Calculated properties

| compound | symmetry | method | result |
|---|---|---|---|
| Rb3BiNp2Te6 | C2/m, no. 12 | r²SCAN+rVV10 | Np-projected spin moment magnitude from a calculation with spin-orbit coupling 3.72 Bohr magnetons |
| K2Ag2GeBr6 | C2/m, no. 12 | r²SCAN+rVV10 | calculated smallest valence-to-conduction band separation at the same k-point 2.21 eV |
| Cu2Ga | P-62m | r2SCAN | NN Cu–Ga separation 2.45 angstrom |
| Cr4Rh4Pt5 | I4/m | r2SCAN | DOS(EF) (with SOC) 0.93 per eV per atom; binding energy per atom relative to free atoms (SOC included) 4.93 eV per atom |
| SrAl3(BO3)4 | R32, no. 155 | r2SCAN | E above hull 64 meV/atom; E_coh 6.44 eV per atom; crystal density 3.58 g/cm3 |
| Sr2MnMoN4 | Pmmn, no. 59 | r2SCAN | electron effective mass along [100] 0.49 m_e; me* along b 2.1 m_e; electron mass parallel to the c-axis 4.3 m_e |
| La2Au2Zn | P4/mbm, no. 127 | r2SCAN | Zn 3d electron count per atom (filled states) 10; normalized first moment of the occupied Zn 3d projected density of states about EF -7.07 eV |
| CaLuCuSe3 | Cmcm, no. 63 | r²SCAN shifted to the HSE06 gap | n (E ∥ a, λ = 589 nm) 2.86; index of refraction along b at a wavelength of 589 nm 2.80; c-axis refractive index at 589 nm 2.84 |
| Sc2CBr2 | P-3m1, no. 164 | r²SCAN+rVV10 | E above hull 0.0 meV/atom; E_coh 5.35 eV per atom; crystal density 4.37 g/cm3 |
| LiCd2MoF8 | Cmmm, no. 65 | r²SCAN+U shifted to the HSE06 gap | photon energy hν at the 1 per micron onset of direct absorption 5.78 eV; calculated onset energy in excess of the band gap Eg 2.78 eV; photon energy hν at the 10 per micron onset of direct absorption 6.69 eV; optical absorption coefficient for vertical transitions at a wavelength of 589 nm 0.00 per μm; ideal solar cell efficiency for a 0.5 μm thick absorber with direct absorption only 0.1 % |
| Cs3CeU2Te6 | C2/m, no. 12 | r²SCAN+rVV10 | hole effective mass along a 8.0 m_e; hole mass along the b-axis 8.3 m_e |
| CuIn | P6/mmm, no. 191 | r2SCAN | Cu 3d contribution to N(EF) in states per eV per Cu atom 0.10; In 5s contribution to N(EF) in states per eV per In atom 0.083; In 5p contribution to N(EF) in states per eV per In atom 0.38 |
| Tl2Pb3CeSe6 | C2/m, no. 12 | r²SCAN+rVV10 | calculated smallest valence-to-conduction band separation at the same k-point 0.47 eV; calculated energy gap including spin-orbit interaction 0.39 eV |
| type-I clathrate Ba4Au3Ge20 | - | r2SCAN | DOS at the Fermi level 0.28 per eV per atom |
| Ca6Ag3Si5 | Cm, no. 8 | r2SCAN | K0 58 GPa |
| K2CeBr2Cl4 | C2/m, no. 12 | r²SCAN+rVV10 | Cl NQCC (absolute value) 4.34 MHz; highest Cl NQR frequency 2.20 MHz |